B3-type AlN with cation-site occupancies of 16.7% In and 16.7% La, stress-free, one quasi-random Al32In8La8N48 cell by r2SCAN+rVV10 (remark: not checked against measurements) → a 4.654 Å
a-In–Ga–Zn–O with cation ratio In:Ga:Zn = 5:1:6, Zn atom (neighbours O at 1.95, 2.07 and 2.17 Å; H at 1.65 Å; nearest metal Zn at 2.80 Å; 1.65 Å from the defect) at an O vacancy with one H 2.7 Å away (charge 0; as H on metal; the missing O was bonded to 1 In and 3 Zn; the metals nearest to the vacant site are Zn at 1.9 Å, Zn at 2.0 Å, In at 2.2 Å, Zn at 2.2 Å and Zn at 3.1 Å) by HSE06 on r2SCAN geometries (remark: not checked against measurements; a learned potential made the glass; it may ionize in a larger cell; the isotropic part lacks core polarization; this form is never the stable one in HSE06) → zinc-67 isotropic hyperfine constant 122 MHz, principal ⁶⁷Zn HFCC (smallest in magnitude) 114 MHz, ⁶⁷Zn HFC tensor principal value of intermediate magnitude 116 MHz, ⁶⁷Zn hyperfine coupling Azz (largest-magnitude principal value) 137 MHz